Computed values

We ran r2SCAN on orthorhombic Sn2Th (Cmcm) and found that its volumetric mass density is 9.09 g cm⁻³, its decomposition energy ΔE_d (compound minus competing phases) is -56 meV per atom, its energy of cohesion is 4.74 eV atom⁻¹ and its total density of states (TDOS) at E_F is 0.35 per eV per atom.
When tetragonal Ga2Ta3 (P4/mbm) is calculated with r2SCAN+rVV10, the volumetric mass density is 13.92 g cm⁻³, the decomposition energy ΔE_d (compound minus competing phases) is -42 meV per atom, the energy of cohesion is 6.60 eV atom⁻¹ and the total density of states (TDOS) at E_F is 0.29 per eV per atom.
We ran rev-vdW-DF2 on tetragonal SnBrF3 (P4/mmm) and found that its volumetric mass density is 3.91 g cm⁻³.
When rhombohedral Nb2InS4 (R-3m) is calculated with r2SCAN+rVV10, the volumetric mass density is 5.11 g cm⁻³, the energy of cohesion is 5.20 eV atom⁻¹ and the total density of states (TDOS) at E_F is 0.481 per eV per atom.
When tetragonal Au3Lu2K (P4/mmm) is calculated with r2SCAN, the volumetric mass density is 11.16 g cm⁻³, the decomposition energy ΔE_d (compound minus competing phases) is 82 meV per atom, the energy of cohesion is 3.98 eV atom⁻¹ and the total density of states (TDOS) at E_F is 0.60 per eV per atom.
When PdTe4Se3 (R-3m) is calculated with r2SCAN+rVV10, the volumetric mass density is 7.01 g cm⁻³, the decomposition energy ΔE_d (compound minus competing phases) is 92 meV per atom, the energy of cohesion is 2.87 eV atom⁻¹ and the total density of states (TDOS) at E_F is 0.60 per eV per atom.
When rhombohedral PtTe (R-3m) is calculated with rev-vdW-DF2, the volumetric mass density is 10.96 g cm⁻³ and the total density of states (TDOS) at E_F is 0.55 per eV per atom.
When cubic TlF (Fm-3m) is calculated with optB86b-vdW, the volumetric mass density is 8.52 g cm⁻³ and the decomposition energy ΔE_d (compound minus competing phases) is 34 meV per atom. In experiments on TlF (Pbcm), the density is 8.2 g/cm³.
We ran r2SCAN on tetragonal RuLaGe (P4/nmm) and found that its volumetric mass density is 7.80 g cm⁻³, its decomposition energy ΔE_d (compound minus competing phases) is -23 meV per atom, its energy of cohesion is 5.45 eV atom⁻¹ and its total density of states (TDOS) at E_F is 0.81 per eV per atom.
We ran r2SCAN on monoclinic HBO2 (P21) and found that its volumetric mass density is 2.64 g cm⁻³, its decomposition energy ΔE_d (compound minus competing phases) is 50 meV per atom and its energy of cohesion is 5.51 eV atom⁻¹. Measurements on HBO2 (cubic, P-43n) find a density of 2.486 g/cm³ (298 K).
We ran r2SCAN on monoclinic Hf3Ba5Sb2O15 (C2/m) and found that its volumetric mass density is 7.60 g cm⁻³, its decomposition energy ΔE_d (compound minus competing phases) is 35 meV per atom and its energy of cohesion is 6.15 eV atom⁻¹.
When rhombohedral KGeAs (R3m) is calculated with r2SCAN+rVV10, the volumetric mass density is 3.84 g cm⁻³, the decomposition energy ΔE_d (compound minus competing phases) is 26 meV per atom and the energy of cohesion is 3.08 eV atom⁻¹.